DFT results

formula, symmetry, system, functional, maximum host-atom displacement [Å]
SnSi5C6, P3m1, "neutral interstitial Li (Li_i), supercell of 48 atoms", PBEsol, 0.098
InGaAlN3, P3m1, "neutral Al interstitial, 36-atom cell", PBEsol, 1.800